## zirconium iron nitride (Zr2FeN) (P6_3/mmc, #194)
PET-OMat-S (machine-learned potential) results
remark: without LO-TO splitting
highest phonon wavenumber at q = 0 (without LO–TO splitting): 453 1/cm

## potassium gold hydride (K4AuH3) (Fmmm, #69)
SevenNet-0 (machine-learned potential) results
remark: without LO-TO splitting
highest phonon wavenumber at q = 0 (without LO–TO splitting): 581 1/cm

## magnesium cadmium zinc oxide (Mg2CdZnO4) (P3m1, #156)
r²SCAN+D4 results
remark: without LO-TO splitting
highest phonon wavenumber at q = 0 (without LO–TO splitting): 634 1/cm

## BeZnSeTe (R3m)
PET-MAD-S 1.6 (machine-learned potential) results
remark: without LO-TO splitting
highest phonon wavenumber at q = 0 (without LO–TO splitting): 503 1/cm

## In8Ga3 intermetallic (C2/m, #12)
PET-OMAD-S (machine-learned potential) results
remark: doubtful: it relaxed to a cell whose proportions differ from the given one's by over 8%; without LO-TO splitting
highest phonon wavenumber at q = 0 (without LO–TO splitting): 120 1/cm

## Ta2Cr3Fe intermetallic (R-3m, #166)
MACE-MPA-0 (machine-learned potential) results
remark: without LO-TO splitting
highest phonon wavenumber at q = 0 (without LO–TO splitting): 298 1/cm

## HfPdCu intermetallic (I4mm, #107)
SevenNet-l3i5 (machine-learned potential) results
remark: without LO-TO splitting
highest phonon wavenumber at q = 0 (without LO–TO splitting): 204 1/cm

## Ir4Ru5Ni (P4/mmm)
SevenNet-0 (machine-learned potential) results
remark: without LO-TO splitting
highest phonon wavenumber at q = 0 (without LO–TO splitting): 286 1/cm